According to CCSD(T)//ωB97X-D3(BJ), the ionizing electron–Hf(OH)4 collision producing Hf(OH)3 + OH⁺ + 2e in the gas phase (remark: not checked against measurements) has a thermochemical threshold at 0 K of 18.57 eV.
According to r2SCAN-D4//ωB97X-D3(BJ), dissociative electron capture by gaseous GeHFCl2 to give GeHCl2⁻ and atomic fluorine (remark: not checked against measurements) has a thermochemical threshold at 0 K of 2.28 eV.